Computed values

YIn3Ge4O14 [R-3m] / GGA-PBEsol / CBM effective mass: 0.22 m₀
C$_{6}$F$_{6}$ [No. 14] / HSE06+D3(BJ) / CBM effective mass: 0.65 m₀
ordered Ba$_{2.5}$Sr$_{0.5}$Ti$_{2}$O$_{7}$ [No. 38] / r2SCAN-L / CBM effective mass: 0.69 m₀
Cd$_{2}$F$_{6}$Mg [No. 162] / LDA (remark: doubtful: it relaxed to a cell whose proportions differ from the given one's by over 8%) / CBM effective mass: 0.43 m₀
C6H7NO3 [P21/m], at 1.5 GPa / rVV10 / CBM effective mass: 2.83 m₀
CaNaNbO$_{6}$Pb [No. 216], on the lattice of NaSrPbNbO6 / HSE / CBM effective mass: 0.30 m₀
ordered CuGa$_{0.5}$Al$_{0.5}$S$_{2}$ [No. 82] / vdW-DF3-opt2 / CBM effective mass: 0.18 m₀
Cl$_{4}$CsK$_{2}$Tl [No. 10], +1% biaxial strain in the (010) plane / LDA / CBM effective mass: 0.63 m₀
AgNCO [Cmcm], at 8 GPa / GLLB-SC / CBM effective mass: 0.58 m₀
ScInSi2O7 [Imma], -2% biaxial strain in the (001) plane / r²SCAN / CBM effective mass: 0.54 m₀
ordered Cd$_{0.25}$Hg$_{0.25}$Zn$_{0.5}$Te$_{0.5}$Se$_{0.5}$ [No. 1] / HSE / CBM effective mass: 0.09 m₀
HI$_{2}$Sc [No. 160], +4.5% shear strain between [1-100] and [0001] / M11-L (remark: doubtful) / CBM effective mass: 1.50 m₀